First-principles data

* Pt2Al3 (P-3m1), Al-on-Pt antisite defect: PBEsol + dilute-defect thermodynamics with r2SCAN vibrations (remark: not checked against measurements) log10 of the equilibrium concentration per lattice site at 400 °C (stoichiometric crystal) -12.1, log10 of the equilibrium concentration per lattice site at 400 °C (0.2 at.% excess Al) -2.7, log10 of the equilibrium concentration per lattice site at 400 °C (0.2 at.% excess Pt) -22.6
* amorphous InGaZnO4, O atom (bonded to 2 Ga and 1 Zn; 2.71 Å from the defect) at interstitial H (charge -1; as H on metal; nearest metals Ga at 1.9 Å, In at 1.9 Å, Ga at 3.2 Å, Ga at 3.2 Å and Ga at 3.4 Å): LAK on r2SCAN geometries (remark: such values missed their lab check; a learned potential made the glass; usually not the lowest form at this charge; includes a lasting rearrangement of the glass) quadrupole coupling C_Q of ¹⁷O 4.82 MHz
* the aqueous cleavage of the Si-O bond of SiF3-OSi(OH)3 (a cluster model of SiO2) by H3PO4 with H3O⁺, 3 further explicit waters, etchant at 1 mol/L, its parts already together, an alternative to the lowest path found, associative path: PBE0-D3(BJ)/SMD//B3LYP-D4 (remark: this method missed its lab check) Gibbs energy barrier at 25 °C (largest rise from the reactants or any minimum reached first) 48.9 kJ/mol
* 4H-SiC (P63mc), Mg on Si's site next to interstitial H, 4H polytype, charge 0, spin 1/2, on the quasi-cubic site of Si, about C1 symmetry, nucleus: C with 3 Si at 1.85 to 1.87 Å and 1 Mg at 2.07 Å, with the most spin: hybrid DFT (HSE06) isotropic ¹³C hyperfine coupling a 43.7 MHz, axial ¹³C hyperfine coupling b (A∥ = a + 2b) 44.9 MHz, net spin on the atom (in its Voronoi cell) 0.463 electrons, net s spin on the atom (in its PAW sphere) 0.015 electrons, net p spin on the atom (in its PAW sphere) 0.253 electrons
* reaction Ir(acac)3(g) + 9 (CH3)2NNH2(g) → Ir(s) + 9 CH3NCH2(g) + 9 HCN(g) + 6 CO(g) + 39/2 H2(g), acac: acetylacetonate: ωB97M(2) with measured sublimation enthalpies (remark: the same calculation in ωB97M-V missed its lab check) reaction enthalpy at 298 K 17.94 eV
* N2 precursor or reactant on a dried a-SiO2 film surface with strained, exposed Si and 1.4 free OH/nm², associative (non-dissociative) adsorption at 0.69 nm⁻²: rev-vdW-DF2//r2SCAN+rVV10 (remark: the same calculation in r2SCAN+rVV10 missed its lab check; one small patch, and a learned potential made the glass; the surface is metastable, as it has a lower form) adsorption energy (negative if bound) -0.18 eV
* amorphous HfO2 bearing 6.7 OH groups per square nanometer, C atom (bonded to 2 O and C) of intact adsorbed tBuCOOH, surface concentration Γ = 0.84 nm⁻²: r2SCAN on r2SCAN+rVV10 geometries (remark: one small patch, and a learned potential made the glass; at best metastable, as a reacted form is lower) Bader charge of C (ground state) 1.60 e
* W(110) (clean surface), surface W atom (bonded to 10 W, and to C and Mo of the adsorbate; level with the adsorbate-free surface's top heavy atom; one of 3 alike) beside reacted Mo(CO)6 (split into C5MoO5 (on W) and CO (on W)), surface concentration Γ = 0.88 nm⁻²: r2SCAN+rVV10 (remark: other products may be lower) shortest bond length W-W 2.66 Å, longest bond length W-W 3.26 Å, bond length W-C (to the adsorbate) 2.25 Å, bond length W-Mo (to the adsorbate) 2.73 Å
* Al(CH3CH(CH2)CH3)3 adsorbed on Al-terminated θ-CuAl2(001) precovered with 21.9 Cu per nm², in-plane cell area 1.83 nm²: RPBE//rev-vdW-DF2 (remark: the same calculation in rev-vdW-DF2 missed its lab check on clean surfaces; the layer has a lower arrangement that the search missed; the layer is metastable) adsorption energy (negative if bound) -0.05 eV
* inward diffusion of O at the Rh(111) surface, the most weakly bound atom of an adsorbed layer of 10.6 O atoms/nm² (6 per cell), with the others left on the surface, from its most stable site up to 2.15 Å deep to that 2.15 to 4.3 Å deep: BEEF-vdW on rescaled rev-vdW-DF2 geometries (remark: not checked against measurements) overall barrier (without zero-point energy) 1.87 eV
* N2_i molecule in a-In-Ga-Zn-O at an In:Ga:Zn atomic ratio of 3:1:1, EF = E_CBM, with respect to N2(g), site bordering a void, geometry at charge 0: N2 molecule, both N atoms without metal bonds: DFT (r2SCAN) (remark: a learned potential made the glass; not checked against measurements; without dispersion; one site in one model) formation energy (charge 0) 0.10 eV
* gas-phase dissociation pyrimidine⁺ (rearranged) → C4H3N2 (SMILES [c]1cncnc1) + H⁺: ωB97M-V//ωB97X-D3(BJ) (remark: not checked against measurements) dissociation energy at 0 K 9.05 eV
* SbEt3 adsorbed on bare Cu(111), associative (non-dissociative) adsorption at 0.67 nm⁻²: r2SCAN+rVV10 net Bader charge on the adsorbate 0.29 e, work function change on adsorption -1.00 eV
* the reaction Ta(CH3O)N* → TaN* + CH3O* on N-terminated ε-TaN(10-11): optB88-vdW//rev-vdW-DF2 (remark: the same calculation in rev-vdW-DF2 missed its lab check) activation barrier from the adsorbed reactant 1.24 eV
* In-substituted bare GaN(10-10) (single In, nearest same-type top-layer site not bonded to the reaction site), reaction NH3(g) → NH2* + H* (dissociative adsorption; NH2 goes to the Ga atom and H to the N atom) at two bonded surface atoms (bare Ga and bare N), A = 1.32 nm² per surface cell: r2SCAN+rVV10 (remark: this method missed its lab check on barriers; the adsorbed state is at another site) activation barrier (from the adsorbed state) 0.93 eV
* gas-phase dissociative ionization e⁻ + HfBr(NMe2)3 → Hf(NMe2)3 + Br⁺ + 2 e⁻: r2SCAN-D4//ωB97X-D3(BJ) (remark: not checked against measurements) thermochemical threshold energy at 0 K 16.84 eV